Calculated properties

At the optB88-vdW//rev-vdW-DF2 level, the surface reaction MoF6_ads → MoF5_ads + F_ads on Mo(321) with 10.8 × 10¹⁴ cm⁻² of preadsorbed H (lateral cell area: 1.11 nm²) (remark: the same calculation in rev-vdW-DF2 missed its lab check on clean surfaces' barriers; further bonds break past the saddle) shows a transition-state energy relative to the gas-phase reactant of -2.51 eV.
According to r2SCAN+rVV10//rev-vdW-DF2, the reaction Ru(Me-amd)2(CO)2* → Ru(Me-amd)2(CO)* + CO* on Ru(0001) precovered with 12.6 Si per nm² (1.59 nm² cell, Me-amd: N,N'-dimethylacetamidinate) (remark: the same calculation in rev-vdW-DF2 missed its lab check on clean surfaces' barriers; the layer has a lower arrangement that the search missed; the surface itself rearranges; the layer rearranges into a lower form than its reference; the search may have missed a lower arrangement of the layer; DFT didn't follow the whole path) has a transition-state energy relative to the gas-phase reactant of -0.79 eV.